Computed values

| Compound | Space group | Case | Functional | Remark | ΔE_sub [eV] |
|---|---|---|---|---|---|
| Na3PSe4 | P-421c | Ge substituting for P, 1 in 4 | PBE | - | 0.29 |
| MoSeTe | P-6m2 | Br substituting for Se, 1 in 8 | revPBE | doubtful: it includes the strain energy of another functional's geometry | 1.24 |
| α-Ti3C2Si | - | P replacing C, on 1 of 16 sublattice sites | r²SCAN | - | 1.42 |
| rhombohedral Al4C3 | R-3m, No. 166 | P replacing C (5-fold site), on 1 of 12 sublattice sites | PBE | doubtful | 1.77 |
| K4HgP2 | R-3m | Ba substituting for K (10-fold site), 1 in 16 | PBEsol | doubtful | -0.43 |
| GeSSe | P3m1 | P substituting for Se, 1 in 9 | PBE+D3(BJ) | - | 1.36 |
| Hf2Ta2NbC5 | C2/m, No. 12 | S replacing C (next to 1 Hf, 2 Nb and 3 Ta), on 1 of 15 sublattice sites | PBEsol | - | 0.47 |
| SrPdCdGa2 | Cmme | Au substituting for Cd, 1 in 6 | PET-OMAD-S (machine-learned potential) | - | -0.43 |
| H6AlO4Cl | C2/c, No. 15 | I replacing Cl, on 1 of 4 sublattice sites | PBEsol | - | 1.07 |
| CaN2 | I4/mmm | C substituting for N, 1 in 16 | r²SCAN | - | -0.02 |
| CaCl2-type GeO2 | - | F replacing O, doped at 1 in 16, biaxially strained by -1% in the (100) plane | LDA | doubtful: it includes the strain energy of another functional's geometry | 0.97 |
| AuAgTe4 | P2/c | Mn substituting for Ag, 1 in 4 | PBEsol | doubtful | -0.15 |
| Ti4Mo4C5 | Cm, No. 8 | Hf replacing Ti (site 2 of 3), on 1 of 8 sublattice sites | PET-OMAD-S (machine-learned potential) | - | 0.18 |
| Zr6AlSn | Pm-3, No. 200 | Ge replacing Al, on 1 of 4 sublattice sites | TPSS | doubtful: it includes the strain energy of another functional's geometry | -0.61 |
| AlN | F-43m, No. 216 | Cd replacing Al, on 1 of 16 sublattice sites | MACE-MPA-0 (machine-learned potential) | - | 4.89 |
| Sn3PbSe4 | Pm-3m, No. 221 | In replacing Sn, on 1 of 12 sublattice sites | PET-OMat-S (machine-learned potential) | - | 0.04 |
| ζ′-Au5Sn | - | Bi replacing Sn, on 1 of 4 sublattice sites | PBE+D3(BJ) | doubtful: it includes the strain energy of another functional's geometry | 0.53 |
| ordered In0.5Al0.5N | P3m1, No. 156 | Ga replacing In (site 3 of 3), on 1 of 9 sublattice sites | MACE-MPA-0+D3(BJ) (machine-learned potential) | - | -1.49 |
| orthorhombic La2Ti2O7 | Cmc2_1, No. 36 | Sc replacing Ti (site 2 of 2), on 1 of 8 sublattice sites | r2SCAN+D3(BJ)-ATM | doubtful: it includes the strain energy of another functional's geometry | 2.13 |
| zinc-blende GaN | F-43m, No. 216 | C replacing N, on 1 of 16 sublattice sites | MACE-MPA-0+D3(BJ) (machine-learned potential) | - | 2.78 |
| LaPt2Zn | P6_3/mmc, No. 194 | In replacing Zn (site 1 of 3), on 1 of 6 sublattice sites | PBE | doubtful: it includes the strain energy of another functional's geometry | 0.66 |
| TiP-type HfP | P6_3/mmc, No. 194 | Se replacing P (site 2 of 2), on 1 of 16 sublattice sites | r²SCAN | - | 0.98 |
| GaAlAsSb | R3m, No. 160 | Si replacing As, on 1 of 7 sublattice sites | PBEsol | - | 1.31 |
| zinc-blende SiC | - | Sb replacing Si, on 1 of 16 sublattice sites | LAK | doubtful: it includes the strain energy of another functional's geometry | 4.79 |